Simulation summary

With transition-state theory on RPBE with r2SCAN+rVV10's prefactor, we obtain for a single Pd adatom on Cu(100) (remark: the same calculation in r2SCAN+rVV10 missed its lab check on barriers) a per-path rate constant for hopping in the lowest-barrier direction at 25 °C of 37 s⁻¹, a per-path rate constant for hopping in the lowest-barrier direction at 100 °C of 5800 s⁻¹, a per-path rate constant for hopping in the lowest-barrier direction at 250 °C of 1.8e+06 s⁻¹ and a per-path rate constant for hopping in the lowest-barrier direction at 400 °C of 4.5e+07 s⁻¹. Calculations on a single Al adatom on monolayer h-BN under 1.5% of biaxial tension with transition-state theory on PBEsol with r2SCAN+rVV10's prefactor (remark: the same calculation in r2SCAN+rVV10 missed its lab check on barriers; only a scale, as the barrier is under 3 kT) yield a per-path rate constant for hopping in the lowest-barrier direction at 25 °C of 1.9e+11 s⁻¹, a per-path rate constant for hopping in the lowest-barrier direction at 100 °C of 3.3e+11 s⁻¹, a per-path rate constant for hopping in the lowest-barrier direction at 250 °C of 6e+11 s⁻¹ and a per-path rate constant for hopping in the lowest-barrier direction at 400 °C of 8.5e+11 s⁻¹. With transition-state theory on PBEsol, we obtain for an isolated Ti adatom on fully H-terminated diamond(111), one H per top C atom (remark: the same calculation in r2SCAN+rVV10 missed its lab check on barriers; a barrier under about 0.01 eV isn't resolved; the prefactor is assumed, and may be tenfold off; only a scale, as the barrier is under 3 kT) a per-path rate constant for hopping in the lowest-barrier direction at 25 °C of 5.7e+12 s⁻¹, a per-path rate constant for hopping in the lowest-barrier direction at 100 °C of 7.3e+12 s⁻¹, a per-path rate constant for hopping in the lowest-barrier direction at 250 °C of 1e+13 s⁻¹ and a per-path rate constant for hopping in the lowest-barrier direction at 400 °C of 1.4e+13 s⁻¹. Calculations on a single Co adatom on Ru(0001) with Zn in a quarter of its top layer with transition-state theory on PBEsol (remark: not checked against measurements; the added element's arrangement is assumed) yield a per-path rate constant for hopping in the lowest-barrier direction at 25 °C of 0.00049 s⁻¹, a per-path rate constant for hopping in the lowest-barrier direction at 100 °C of 0.77 s⁻¹, a per-path rate constant for hopping in the lowest-barrier direction at 250 °C of 3300 s⁻¹ and a per-path rate constant for hopping in the lowest-barrier direction at 400 °C of 350000 s⁻¹. Calculations on Bi_1 on Pt(111) with transition-state theory on RPBE with r2SCAN+rVV10's prefactor (remark: the same calculation in r2SCAN+rVV10 missed its lab check on barriers) yield a per-path rate constant for hopping in the lowest-barrier direction at 25 °C of 5.8e+08 s⁻¹, a per-path rate constant for hopping in the lowest-barrier direction at 100 °C of 2.9e+09 s⁻¹, a per-path rate constant for hopping in the lowest-barrier direction at 250 °C of 1.8e+10 s⁻¹ and a per-path rate constant for hopping in the lowest-barrier direction at 400 °C of 5e+10 s⁻¹. With transition-state theory on r2SCAN+rVV10 with RPBE's prefactor, we obtain for a lone Ti atom adsorbed on Co(0001) with both in-plane lattice constants expanded by 3% (remark: not checked against measurements; only a scale, as the barrier is under 3 kT) a per-path rate constant for hopping in the lowest-barrier direction at 400 °C of 3e+11 s⁻¹. Calculations on the Pd monomer on monolayer MoSe2 with transition-state theory on HSE06//r2SCAN+rVV10 with r2SCAN+rVV10's prefactor (remark: the same calculation in r2SCAN+rVV10 missed its lab check on barriers) yield a per-path rate constant for hopping in the lowest-barrier direction at 25 °C of 1.9e+07 s⁻¹, a per-path rate constant for hopping in the lowest-barrier direction at 100 °C of 2.3e+08 s⁻¹, a per-path rate constant for hopping in the lowest-barrier direction at 250 °C of 3.9e+09 s⁻¹ and a per-path rate constant for hopping in the lowest-barrier direction at 400 °C of 1.9e+10 s⁻¹. With transition-state theory on r2SCAN+rVV10 with rev-vdW-DF2's prefactor, we obtain for a single V atom adsorbed on clean TiN(111) with Ti as the outermost layer (remark: this method missed its lab check on barriers; the program warned about an electronic state; the slab's magnetism may be an artefact) a per-path rate constant for hopping in the lowest-barrier direction at 25 °C of 1.5e+10 s⁻¹ and a per-path rate constant for hopping in the lowest-barrier direction at 100 °C of 4e+10 s⁻¹. Calculations on Na/H/Ge(100)-(2×1) (single Na adatom, one H per dimer atom) with transition-state theory on HSE06//r2SCAN+rVV10 with r2SCAN+rVV10's prefactor (remark: the same calculation in r2SCAN+rVV10 missed its lab check on barriers; it lies within the top layers, so is no ordinary adatom; may depend on the cell and k-mesh; only a scale, as the barrier is under 3 kT) yield a per-path rate constant for hopping in the lowest-barrier direction at 25 °C of 1e+12 s⁻¹, a per-path rate constant for hopping in the lowest-barrier direction at 100 °C of 1.2e+12 s⁻¹, a per-path rate constant for hopping in the lowest-barrier direction at 250 °C of 1.4e+12 s⁻¹ and a per-path rate constant for hopping in the lowest-barrier direction at 400 °C of 1.6e+12 s⁻¹. With transition-state theory on rev-vdW-DF2 with r2SCAN+rVV10's prefactor, we obtain for a single Ta adatom on monolayer WS2 (remark: the same calculation in r2SCAN+rVV10 missed its lab check on barriers; a closer site of lower spin may have been missed; the adatom is metastable, as it's lower once it enters or rearranges the surface) a per-path rate constant for hopping in the lowest-barrier direction at 25 °C of 0.84 s⁻¹, a per-path rate constant for hopping in the lowest-barrier direction at 100 °C of 320 s⁻¹, a per-path rate constant for hopping in the lowest-barrier direction at 250 °C of 280000 s⁻¹ and a per-path rate constant for hopping in the lowest-barrier direction at 400 °C of 1.2e+07 s⁻¹. Calculations on a single Mn adatom on Re(0001) with transition-state theory on RPBE with r2SCAN+rVV10's prefactor (remark: the same calculation in r2SCAN+rVV10 missed its lab check on barriers; only a scale, as the barrier is under 3 kT) yield a per-path rate constant for hopping in the lowest-barrier direction at 100 °C of 1e+11 s⁻¹, a per-path rate constant for hopping in the lowest-barrier direction at 250 °C of 2.3e+11 s⁻¹ and a per-path rate constant for hopping in the lowest-barrier direction at 400 °C of 3.7e+11 s⁻¹. With transition-state theory on r2SCAN+rVV10, we obtain for a single sodium adatom supported on monolayer PtS2 in the 1T phase (remark: this method missed its lab check on barriers; may depend on the cell and k-mesh; only a scale, as the barrier is under 3 kT) a per-path rate constant for hopping in the lowest-barrier direction at 250 °C of 2.5e+11 s⁻¹ and a per-path rate constant for hopping in the lowest-barrier direction at 400 °C of 4.1e+11 s⁻¹. With transition-state theory on RPBE, we obtain for a lone W atom adsorbed on Al(111) with both in-plane lattice constants expanded by 1.5% (remark: not checked against measurements; the prefactor is assumed, and may be tenfold off) a per-path rate constant for hopping in the lowest-barrier direction at 25 °C of 22000 s⁻¹, a per-path rate constant for hopping in the lowest-barrier direction at 100 °C of 1.4e+06 s⁻¹, a per-path rate constant for hopping in the lowest-barrier direction at 250 °C of 1.7e+08 s⁻¹ and a per-path rate constant for hopping in the lowest-barrier direction at 400 °C of 2.5e+09 s⁻¹. With transition-state theory on RPBE with r2SCAN+rVV10's prefactor, we obtain for a single Au adatom on Ag(100) (remark: the same calculation in r2SCAN+rVV10 missed its lab check on barriers) a per-path rate constant for hopping in the lowest-barrier direction at 25 °C of 17000 s⁻¹, a per-path rate constant for hopping in the lowest-barrier direction at 100 °C of 700000 s⁻¹, a per-path rate constant for hopping in the lowest-barrier direction at 250 °C of 5e+07 s⁻¹ and a per-path rate constant for hopping in the lowest-barrier direction at 400 °C of 5.3e+08 s⁻¹. Calculations on a single gallium adatom supported on monolayer PtSe2 in the 1T phase with transition-state theory on HSE06//r2SCAN+rVV10 with r2SCAN+rVV10's prefactor (remark: the same calculation in r2SCAN+rVV10 missed its lab check on barriers; the program warned about an electronic state; may depend on the cell and k-mesh) yield a per-path rate constant for hopping in the lowest-barrier direction at 25 °C of 5.8e+09 s⁻¹, a per-path rate constant for hopping in the lowest-barrier direction at 100 °C of 2e+10 s⁻¹ and a per-path rate constant for hopping in the lowest-barrier direction at 250 °C of 7.9e+10 s⁻¹. With transition-state theory on RPBE with PBEsol's prefactor, we obtain for Ge_1 on Rh(110) (remark: the same calculation in r2SCAN+rVV10 missed its lab check on barriers) a per-path rate constant for hopping in the lowest-barrier direction at 25 °C of 1.9e+07 s⁻¹, a per-path rate constant for hopping in the lowest-barrier direction at 100 °C of 1.9e+08 s⁻¹, a per-path rate constant for hopping in the lowest-barrier direction at 250 °C of 2.7e+09 s⁻¹ and a per-path rate constant for hopping in the lowest-barrier direction at 400 °C of 1.1e+10 s⁻¹. With transition-state theory on RPBE, we obtain for Ge_1 on Ni(111) (remark: the same calculation in r2SCAN+rVV10 missed its lab check on barriers; only a scale, as the barrier is under 3 kT) a per-path rate constant for hopping in the lowest-barrier direction at 100 °C of 1.2e+11 s⁻¹, a per-path rate constant for hopping in the lowest-barrier direction at 250 °C of 2.7e+11 s⁻¹ and a per-path rate constant for hopping in the lowest-barrier direction at 400 °C of 4.1e+11 s⁻¹. Calculations on Ni_1 on Au(111) with transition-state theory on RPBE with r2SCAN+rVV10's prefactor (remark: the same calculation in r2SCAN+rVV10 missed its lab check on barriers) yield a per-path rate constant for hopping in the lowest-barrier direction at 25 °C of 4.2e+10 s⁻¹ and a per-path rate constant for hopping in the lowest-barrier direction at 100 °C of 1e+11 s⁻¹. Calculations on an isolated Cu adatom on clean anatase TiO2(101) with transition-state theory on r2SCAN+rVV10 (remark: this method missed its lab check on barriers) yield a per-path rate constant for hopping in the lowest-barrier direction at 25 °C of 1e-07 s⁻¹, a per-path rate constant for hopping in the lowest-barrier direction at 100 °C of 0.00079 s⁻¹, a per-path rate constant for hopping in the lowest-barrier direction at 250 °C of 21 s⁻¹ and a per-path rate constant for hopping in the lowest-barrier direction at 400 °C of 6100 s⁻¹. Calculations on Fe_1 on Mo(211) with transition-state theory on PBEsol with r2SCAN+rVV10's prefactor (remark: the same calculation in r2SCAN+rVV10 missed its lab check on barriers) yield a per-path rate constant for hopping in the lowest-barrier direction at 25 °C of 19000 s⁻¹, a per-path rate constant for hopping in the lowest-barrier direction at 100 °C of 830000 s⁻¹, a per-path rate constant for hopping in the lowest-barrier direction at 250 °C of 6.3e+07 s⁻¹ and a per-path rate constant for hopping in the lowest-barrier direction at 400 °C of 6.9e+08 s⁻¹. With transition-state theory on rev-vdW-DF2, we obtain for In_1 on clean GaN(10-10) (remark: the same calculation in r2SCAN+rVV10 missed its lab check on barriers; the prefactor is assumed, and may be tenfold off) a per-path rate constant for hopping in the lowest-barrier direction at 25 °C of 5.6e+09 s⁻¹, a per-path rate constant for hopping in the lowest-barrier direction at 100 °C of 2.9e+10 s⁻¹, a per-path rate constant for hopping in the lowest-barrier direction at 250 °C of 2e+11 s⁻¹ and a per-path rate constant for hopping in the lowest-barrier direction at 400 °C of 6.3e+11 s⁻¹. Calculations on Fe_1 on clean NiAl(110) with transition-state theory on r2SCAN+rVV10 (remark: this method missed its lab check on barriers) yield a per-path rate constant for hopping in the lowest-barrier direction at 25 °C of 48000 s⁻¹, a per-path rate constant for hopping in the lowest-barrier direction at 100 °C of 1.8e+06 s⁻¹, a per-path rate constant for hopping in the lowest-barrier direction at 250 °C of 1.2e+08 s⁻¹ and a per-path rate constant for hopping in the lowest-barrier direction at 400 °C of 1.2e+09 s⁻¹. Calculations on a single Si atom adsorbed on clean WC(0001) with W as the outermost layer with transition-state theory on r2SCAN+rVV10 (remark: this method missed its lab check on barriers) yield a per-path rate constant for hopping in the lowest-barrier direction at 25 °C of 1.6e+06 s⁻¹, a per-path rate constant for hopping in the lowest-barrier direction at 100 °C of 3.1e+07 s⁻¹, a per-path rate constant for hopping in the lowest-barrier direction at 250 °C of 9.1e+08 s⁻¹ and a per-path rate constant for hopping in the lowest-barrier direction at 400 °C of 6e+09 s⁻¹. Calculations on Bi_1 on Pd(100) with transition-state theory on r2SCAN+rVV10 with PBEsol's prefactor (remark: this method missed its lab check on barriers; the slab's magnetism may be an artefact) yield a per-path rate constant for hopping in the lowest-barrier direction at 25 °C of 9.1e-06 s⁻¹, a per-path rate constant for hopping in the lowest-barrier direction at 100 °C of 0.028 s⁻¹, a per-path rate constant for hopping in the lowest-barrier direction at 250 °C of 260 s⁻¹ and a per-path rate constant for hopping in the lowest-barrier direction at 400 °C of 42000 s⁻¹. With transition-state theory on HSE06//r2SCAN+rVV10 with r2SCAN+rVV10's prefactor, we obtain for a single Cl adatom on bare Si(100), with buckled dimers (p(2×2)) (remark: the same calculation in r2SCAN+rVV10 missed its lab check on barriers) a per-path rate constant for hopping in the lowest-barrier direction at 25 °C of 1.8e-10 s⁻¹, a per-path rate constant for hopping in the lowest-barrier direction at 100 °C of 5.5e-06 s⁻¹, a per-path rate constant for hopping in the lowest-barrier direction at 250 °C of 0.70 s⁻¹ and a per-path rate constant for hopping in the lowest-barrier direction at 400 °C of 470 s⁻¹. With transition-state theory on RPBE with r2SCAN+rVV10's prefactor, we obtain for C_1 on Ir(100) (remark: the same calculation in r2SCAN+rVV10 missed its lab check on barriers) a per-path rate constant for hopping in the lowest-barrier direction at 25 °C of 0.00079 s⁻¹, a per-path rate constant for hopping in the lowest-barrier direction at 100 °C of 1.3 s⁻¹, a per-path rate constant for hopping in the lowest-barrier direction at 250 °C of 5700 s⁻¹ and a per-path rate constant for hopping in the lowest-barrier direction at 400 °C of 600000 s⁻¹. Calculations on a single In adatom on θ-TaN(0001), with a full layer of NH in the places of the next N with transition-state theory on rev-vdW-DF2 (remark: the same calculation in r2SCAN+rVV10 missed its lab check on barriers; an idealized termination) yield a per-path rate constant for hopping in the lowest-barrier direction at 25 °C of 4.2e+10 s⁻¹ and a per-path rate constant for hopping in the lowest-barrier direction at 100 °C of 9.2e+10 s⁻¹. Calculations on Si_1 on clean GaAs(110) with transition-state theory on HSE06//r2SCAN+rVV10 with r2SCAN+rVV10's prefactor (remark: the same calculation in r2SCAN+rVV10 missed its lab check on barriers; the adatom is metastable, as it's lower once it enters or rearranges the surface) yield a per-path rate constant for hopping in the lowest-barrier direction at 25 °C of 9700 s⁻¹, a per-path rate constant for hopping in the lowest-barrier direction at 100 °C of 530000 s⁻¹, a per-path rate constant for hopping in the lowest-barrier direction at 250 °C of 5e+07 s⁻¹ and a per-path rate constant for hopping in the lowest-barrier direction at 400 °C of 6.2e+08 s⁻¹. With transition-state theory on RPBE with PBEsol's prefactor, we obtain for a V monomer on Hf(0001) (remark: the same calculation in r2SCAN+rVV10 missed its lab check on barriers; the slab's magnetism may be an artefact; only a scale, as the barrier is under 3 kT) a per-path rate constant for hopping in the lowest-barrier direction at 25 °C of 4.8e+11 s⁻¹, a per-path rate constant for hopping in the lowest-barrier direction at 100 °C of 6.2e+11 s⁻¹, a per-path rate constant for hopping in the lowest-barrier direction at 250 °C of 8.4e+11 s⁻¹ and a per-path rate constant for hopping in the lowest-barrier direction at 400 °C of 1e+12 s⁻¹. With transition-state theory on rev-vdW-DF2 with r2SCAN+rVV10's prefactor, we obtain for a single silver adatom supported on monolayer HfS2 in the 1T phase (remark: the same calculation in r2SCAN+rVV10 missed its lab check on barriers; only a scale, as the barrier is under 3 kT) a per-path rate constant for hopping in the lowest-barrier direction at 400 °C of 9.8e+10 s⁻¹. Calculations on one Mn adatom on the Ti(0001) surface biaxially compressed by 3% with transition-state theory on PBEsol (remark: not checked against measurements; the search for paths was incomplete; the adatom is metastable, as it's lower once it enters or rearranges the surface; probably depends on the cell's size; functionals disagree on its spin; the clean slab's structure differs between functionals; only a scale, as the barrier is under 3 kT) yield a per-path rate constant for hopping in the lowest-barrier direction at 400 °C of 3.5e+11 s⁻¹. Calculations on Ag_1 on Mg(0001) with transition-state theory on PBEsol with r2SCAN+rVV10's prefactor (remark: the same calculation in r2SCAN+rVV10 missed its lab check on barriers; only a scale, as the barrier is under 3 kT) yield a per-path rate constant for hopping in the lowest-barrier direction at 25 °C of 7.4e+11 s⁻¹, a per-path rate constant for hopping in the lowest-barrier direction at 100 °C of 8.3e+11 s⁻¹, a per-path rate constant for hopping in the lowest-barrier direction at 250 °C of 9.5e+11 s⁻¹ and a per-path rate constant for hopping in the lowest-barrier direction at 400 °C of 1e+12 s⁻¹.